Calculated properties

Task: estimate the B2GP-PLYP-D3(BJ)//ωB97X-D3(BJ) result for the gas-phase dissociative ionization e⁻ + MoO2(OMe) → MoO2⁺ + OCH3 + 2 e⁻ (remark: not checked against measurements; spin-contaminated).
Answer: 0 K thermochemical threshold energy 13.15 eV

Task: estimate the r²SCAN-D4//ωB97X-D3(BJ) result for the gas-phase ion-pair formation e⁻ + WOCl2 → WOCl⁺ + Cl⁻ + e⁻ (remark: not checked against measurements; a ground state's spin is unsure).
Answer: 0 K thermochemical threshold energy 9.63 eV

Task: estimate the PBE0-D3(BJ)//ωB97X-D3(BJ) result for the gas-phase ion-pair formation e⁻ + GeH3(OMe) → GeH2(OMe)⁺ + H⁻ + e⁻ (remark: not checked against measurements).
Answer: 0 K thermochemical threshold energy 10.11 eV

Q: What does B2GP-PLYP-D3(BJ)//ωB97X-D3(BJ) give for dissociative electron attachment to gas-phase ReF5 yielding ReF4⁻ + F (remark: not checked against measurements; a ground state's spin is unsure)?
A: The 0 K thermochemical threshold energy is 0.98 eV.

Task: estimate the PBE0-D3(BJ)//ωB97X-D3(BJ) result for the reaction C7F8(g) + e⁻ → C6F5⁺(g) + CF3(g) + 2e⁻ (parent molecule: octafluorotoluene) (remark: a ground state's spin is unsure).
Answer: 0 K thermochemical threshold energy 13.93 eV

Task: estimate the B2GP-PLYP-D3(BJ)//ωB97X-D3(BJ) result for the gas-phase dissociative ionization e⁻ + ZnEt(vinyl) → ZnEt + C2H3⁺ + 2 e⁻ (remark: not checked against measurements).
Answer: 0 K thermochemical threshold energy 11.95 eV

Task: estimate the PBE0-D3(BJ)//ωB97X-D3(BJ) result for the gas-phase ion-pair formation e⁻ + GaMe2(OH) → GaMe2⁺ + OH⁻ + e⁻ (remark: not checked against measurements).
Answer: 0 K thermochemical threshold energy 8.84 eV

Q: What does PBE0-D3(BJ)//ωB97X-D3(BJ) give for the gas-phase dissociative electron attachment e⁻ + OiPr → Me2CO + H⁻ (parent molecule: isopropoxyl radical) (remark: not checked against measurements)?
A: The 0 K thermochemical threshold energy is -0.05 eV.

Q: What does PBE0-D3(BJ)//ωB97X-D3(BJ) give for dissociative electron attachment to gas-phase SiFClI2 yielding SiFClI⁻ + I (remark: not checked against measurements)?
A: The 0 K thermochemical threshold energy is 0.19 eV.

Q: What does ωB97M-V//ωB97X-D3(BJ) give for the gas-phase dissociative ionization e⁻ + SiCl3(OMe) → SiCl2(OMe) + Cl⁺ + 2 e⁻ (remark: not checked against measurements)?
A: The 0 K thermochemical threshold energy is 17.88 eV.

Task: estimate the B2GP-PLYP-D3(BJ)//ωB97X-D3(BJ) result for the capture of a free electron by vapor-phase NbCl5(AsH3) with dissociation to NbCl5⁻ + AsH3 (remark: not checked against measurements).
Answer: 0 K thermochemical threshold energy -2.48 eV

Task: estimate the B2GP-PLYP-D3(BJ)//ωB97X-D3(BJ) result for the appearance of O⁺ from gaseous MoO2 under electron impact (co-products: MoO + 2 e⁻) (remark: not checked against measurements).
Answer: 0 K thermochemical threshold energy 20.30 eV

Task: estimate the ωB97M-V//ωB97X-D3(BJ) result for the gas-phase ion-pair formation e⁻ + RhMe2 → RhMe⁺ + CH3⁻ + e⁻ (remark: not checked against measurements).
Answer: 0 K thermochemical threshold energy 9.95 eV

Q: What does B2GP-PLYP-D3(BJ)//ωB97X-D3(BJ) give for the gas-phase dissociative ionization e⁻ + GeMe3I → GeMe3⁺ + I + 2 e⁻ (remark: not checked against measurements)?
A: The 0 K thermochemical threshold energy is 9.48 eV.

Q: What does PBE0-D3(BJ)//ωB97X-D3(BJ) give for the gas-phase ion-pair formation e⁻ + In(MeCp)Me2 → In(MeCp)Me⁺ + CH3⁻ + e⁻ (remark: not checked against measurements)?
A: The 0 K thermochemical threshold energy is 8.23 eV.

Task: estimate the r²SCAN-D4//ωB97X-D3(BJ) result for the gas-phase dissociative electron attachment e⁻ + Mo(NtBu) → Mo⁻ + NtBu (remark: not checked against measurements; a ground state's spin is unsure).
Answer: 0 K thermochemical threshold energy 2.54 eV

Q: What does r²SCAN-D4//ωB97X-D3(BJ) give for the gas-phase dissociative electron attachment e⁻ + Sc(SiMe3)Cl2 → Sc(SiMe3)Cl + Cl⁻ (remark: not checked against measurements)?
A: The 0 K thermochemical threshold energy is 1.71 eV.

Q: What does PBE0-D3(BJ)//ωB97X-D3(BJ) give for the gas-phase ion-pair formation e⁻ + PN → P⁻ + N⁺ + e⁻ (parent molecule: phosphorus mononitride) (remark: not checked against measurements)?
A: The 0 K thermochemical threshold energy is 19.83 eV.

Q: What does PBE0-D3(BJ)//ωB97X-D3(BJ) give for the gas-phase dissociative ionization e⁻ + AlMe2(OH) → AlMe2⁺ + OH + 2 e⁻ (remark: not checked against measurements)?
A: The 0 K thermochemical threshold energy is 11.57 eV.

Q: What does ωB97M-V//ωB97X-D3(BJ) give for the gas-phase dissociative ionization e⁻ + TiMeF2 → TiMeF⁺ + F + 2 e⁻ (remark: not checked against measurements)?
A: The 0 K thermochemical threshold energy is 13.59 eV.

Q: What does B2GP-PLYP-D3(BJ)//ωB97X-D3(BJ) give for dissociative electron attachment to gas-phase BBr3(py) yielding Br⁻ and BBr2(py) (py: pyridine) (remark: not checked against measurements; spin-contaminated)?
A: The 0 K thermochemical threshold energy is -0.12 eV.

Task: estimate the PBE0-D3(BJ)//ωB97X-D3(BJ) result for the gas-phase dissociative ionization e⁻ + Nb(OEt)2 → Nb(OEt) + OEt⁺ (rearranged) + 2 e⁻ (remark: not checked against measurements).
Answer: 0 K thermochemical threshold energy 11.36 eV

Task: estimate the B2GP-PLYP-D3(BJ)//ωB97X-D3(BJ) result for the gas-phase ion-pair formation e⁻ + Cu(thd) → Cu⁺ + thd⁻ + e⁻ (thd: 2,2,6,6-tetramethyl-3,5-heptanedionato) (remark: not checked against measurements).
Answer: 0 K thermochemical threshold energy 8.52 eV

Task: estimate the r²SCAN-D4//ωB97X-D3(BJ) result for dissociative electron attachment to gas-phase AlCl2(OCH2CF3) yielding Cl⁻ and AlCl(OCH2CF3) (remark: not checked against measurements).
Answer: 0 K thermochemical threshold energy 1.48 eV